First-principles data

SiGe<sub>5</sub>N<sub>8</sub> (I-4), +1.5% biaxial strain in the (001) plane, other dimensions held / DFT (PBE) / theoretical smallest direct gap: 1.843 eV
InS, sheet, -1.6% uniaxial strain in its plane, at right angles to a shortest lattice vector / PBEsol+D3(BJ) / theoretical smallest direct gap: 1.809 eV
TiSi<sub>2</sub>O<sub>6</sub> (C222), -2% biaxial strain in the (001) plane / DFT (PBEsol) / theoretical smallest direct gap: 4.218 eV
Sc<sub>2</sub>InN<sub>3</sub> (P-3m1), +2% biaxial strain in the (0001) plane / GW (G₀W₀@PBE) / theoretical smallest direct gap: 3.283 eV